DFT results

| Formula | Space group | Theory | Occupied Se 4p band centre relative to the VBM [eV] |
|---|---|---|---|
| sodium cerium manganese selenide Na2CeMnSe4 | No. 10 | r2SCAN meta-GGA | -2.21 |